Calculations on an AuSn contact to β-Ga2O3(-201) with DFT-r2SCAN yield a specific interface energy γi of 1.06 J/m^2.
Calculations on Pm-3n V3Si(100)/Pa-3 RuTe2(100) with r2SCAN+rVV10 (remark: this method failed a lab check: work of separation) yield a work of separation W_sep of 2.79 J/m^2.
With r2SCAN+rVV10, we obtain for I4_1md NbP(101)/P6_3/mmc V2AlC(0001) a work of separation W_sep of 4.65 J/m^2, a smallest cross-interface atomic separation of 2.13 angstrom and a ΔΦ (NbP relative to V2AlC) of 0.66 eV.
Calculations on P6_3/mmc Ti(10-10)/P4/mmm TaRu(101) with r2SCAN+rVV10 yield a work of separation W_sep of 5.58 J/m^2, a smallest cross-interface atomic separation of 2.59 angstrom and a ΔΦ (Ti relative to TaRu) of -0.67 eV.